Calculated properties

CuPdZnGa (space group F4̄3m) by mBEEF -> volume 13.4 A^3/atom
Al4PAs2Sb (space group I-4) by GFN1-xTB (tight binding) (remark: without LO-TO splitting) -> highest-frequency Γ mode without LO–TO splitting 401 cm^-1
RbAgF₂ (space group R3̄m) by vdW-DF2 (remark: without LO-TO splitting) -> highest-frequency Γ mode without LO–TO splitting 439 cm^-1
ordered Mg₀.₂₅Cd₀.₇₅S₀.₇₅Se₀.₂₅ (space group P3m1), (0001)-plane biaxial strain: +1.2% by HSE06 -> theoretical bandgap 2.08 eV
ScAgTe₂ (space group P4̄2₁m) by PET-OMAD-S (machine-learned potential) -> G_VRH 26.13 GPa, isotropic Young's modulus in the Voigt–Reuss–Hill (VRH) scheme 66.97 GPa, second-order elastic constant C11 77.42 GPa, second-order elastic constant C12 35.56 GPa, second-order elastic constant C13 42.77 GPa, second-order elastic constant C33 63.66 GPa
MgHfZrZn (space group P4mm) by r2SCAN -> theoretical density 7.330 g/cm³, mean nearest-neighbor separation 2.899 Å, unit cell dimension a 3.184 Å, c lattice constant 8.031 Å, average Zn-site bond length (8 nearest neighbors) 2.845 Å
WP₂ (space group Immm) by r2SCAN -> DOS near EF (about ±0.2 eV) 0.432 states/eV per atom, intraband plasma frequency ωp (isotropic average) 4.018 eV, direction-averaged resistivity scaling figure of merit (ρ0λ) 15.35 10⁻¹⁶ Ω m²
HfPt₂In (space group P4/mmm) by PBEsol -> volume 18.0 A^3/atom
ordered ZnS₀.₇₅Te₀.₂₅ (space group R3m) by Hartree-Fock -> theoretical Eg (direct) 6.853 eV
Au2SiSe3 (space group Cmc21) by BLYP (remark: doubtful: it includes the strain energy of another functional's geometry) -> formation energy -0.23 eV atom⁻¹
ordered Cd₀.₆Hg₀.₄Se₀.₂Te₀.₈ (space group R3m), (101̄0)-plane biaxial strain: -2.4%, cell clamped out of plane by PBEsol -> lowest zone-center optical phonon frequency (negative if imaginary) 14.20 cm^-1
Mo₂IrNi (space group P4/mmm) by BLYP -> theoretical bandgap 0.00 eV